Compound & Case & Method & Remark & Total electron-impact ionization cross section at 8 eV [Å²] & Total electron-impact ionization cross section at 10 eV [Å²] & Total electron-impact ionization cross section at 12 eV [Å²] & Total electron-impact ionization cross section at 15 eV [Å²] & Total electron-impact ionization cross section at 20 eV [Å²] & Total electron-impact ionization cross section at 30 eV [Å²] \\
\hline
gaseous Pt(MeCp)Me2 & name: dimethyl(methylcyclopentadienyl)platinum & binary-encounter-Bethe (BEB) theory on G0W0 levels//ωB97X-D3(BJ) & not checked against measurements & 0.125 & 1.05 & 2.70 & 6.14 & 12.7 & 21.7 \\
gaseous AlH(NEt2) & name: (diethylamido)hydridoaluminium & binary-encounter-Bethe (BEB) theory on G0W0 levels//ωB97X-D3(BJ) & not checked against measurements & 0.0739 & 0.719 & 1.48 & 3.54 & 7.72 & 13.5 \\